Calculated properties

When VPd5 (Cmmm, no. 65) is calculated with SevenNet-l3i5 (machine-learned potential), the E_form is -0.19 eV atom⁻¹.
When IrTaO4 (I4_1md, no. 109) is calculated with SevenNet-0 (machine-learned potential), the E_form is -1.89 eV atom⁻¹.
When Zn5S3SeTe (R3m, no. 160) is calculated with PET-OMat-S (machine-learned potential), the E_form is -0.68 eV atom⁻¹.
We ran SevenNet-l3i5 (machine-learned potential) on AgLiZnTe2 (P3m1) and found that its E_form is -0.45 eV atom⁻¹.
We ran HSE06 on WCu (P-1) (remark: doubtful: it includes the strain energy of another functional's geometry) and found that its E_form is 0.51 eV atom⁻¹.
We ran PBEsol on NaCl2F (P4/mmm, no. 123) and found that its E_form is -1.32 eV atom⁻¹.
When Ti3FeIrGa3 (P-6) is calculated with AM05 (remark: doubtful: it includes the strain energy of another functional's geometry), the E_form is -0.58 eV atom⁻¹.
When ZrSnPtS6 (Cm, no. 8) is calculated with optPBE-vdW, the E_form is -0.88 eV atom⁻¹.
We ran PET-MAD-S 1.6 (machine-learned potential) on MgPdInSn (P3m1) and found that its E_form is -0.35 eV atom⁻¹.
When La6N2Se3S (C2, no. 5) is calculated with PBEsol, the E_form is -1.79 eV atom⁻¹.
When Y3Ru2Au (P4/mmm) is calculated with r2SCAN-L, the E_form is -0.55 eV atom⁻¹.
When CsRbTe (P4_2/mmc, no. 131) is calculated with PET-OMAD-S (machine-learned potential), the E_form is -1.00 eV atom⁻¹.